First-principles data

(110) tetragonal HgZnTe2 surface (space group I-42d), 11.1 Å film by MS-B86bl -> electron affinity (EA) 3.91 eV
(100) tetragonal NaBeP surface (space group P4/nmm), 9.4 Å film by HSE06 -> electron affinity (EA) 2.21 eV
(100) tetragonal LiAg3Cl4 surface (space group I-42m), 14.5 Å film by HSE06 -> electron affinity (EA) 4.83 eV
(001) tetragonal CrBr2 surface (space group P4_2/mnm), 9.4 Å film by TM -> electron affinity (EA) 4.83 eV
MgI2 (space group R-3m), sheet, 2 layers by r2SCAN+D3(BJ) -> electron affinity (EA) 2.53 eV
(001) orthorhombic BaCu2HfSe4 surface (space group I222), 8.5 Å film by HSE06 -> electron affinity (EA) 2.96 eV
CaBi2F8 (space group I4/mmm), (100) surface, 8.4 Å film by r²SCAN -> electron affinity (EA) 3.63 eV
(100) orthorhombic Fr5Br4I surface (space group Immm), 7.9 Å film by HSEsol -> electron affinity (EA) 1.70 eV
(001) monoclinic SrAg2Te2 surface (space group C2/c), 13.5 Å film by r2SCAN+D3(BJ)-ATM -> electron affinity (EA) 3.48 eV
rhombohedral GeAs2Te4 (space group R-3m), 2D form, 2 layers by HSE06 -> electron affinity (EA) 4.19 eV
(11-20) rhombohedral Na4AgI5 surface (space group R-3m), 4.5 Å film by r²SCAN -> electron affinity (EA) 2.24 eV
K2HgSnSe4 (space group I-42m), (100) surface, 12.0 Å film by LDA -> electron affinity (EA) 4.07 eV
(010) monoclinic TlHfS2F surface (space group P2_1/m), 12.7 Å film by r²SCAN -> electron affinity (EA) 4.24 eV
(010) monoclinic InAlPSb surface (space group Cc), 17.0 Å film by PBEsol -> electron affinity (EA) 4.12 eV
Rb2NiSb2, (100) film, about 7 Å thick (on the ordered crystal's own axes), with P for the outermost Sb by HLE16 -> electron affinity (EA) 1.32 eV
CdSnAsSb (space group R3m), (11-20) surface, 4.4 Å film by MS-PBEl -> electron affinity (EA) 4.08 eV
(11-20) trigonal InGaPSb surface (space group P3m1), 4.2 Å film by r2SCAN+D3(BJ) -> electron affinity (EA) 3.82 eV
orthorhombic AgHS (space group Aem2), 2D form, 1 layer by r2SCAN+D3(BJ) -> electron affinity (EA) 3.32 eV
(010) orthorhombic HgZnS2 surface (space group Pna2_1), 11.9 Å film by PBEsol -> electron affinity (EA) 4.50 eV
(100) tetragonal Al5P4Sb surface (space group I-4), 13.3 Å film by PBEsol -> electron affinity (EA) 4.55 eV
(010) orthorhombic AgAlS2 surface (space group Pna2_1), 7.9 Å film by PBEsol -> electron affinity (EA) 3.99 eV
(101) scheelite CaWO4 surface, 4.7 Å film by r²SCAN -> electron affinity (EA) 2.13 eV
(11-20) trigonal CsGeSbBr6 surface (space group P312), 3.6 Å film by HSEsol -> electron affinity (EA) 3.50 eV
(010) monoclinic Pb4Cd2S3Se3 surface (space group C2/m), 12.4 Å film by LDA -> electron affinity (EA) 3.76 eV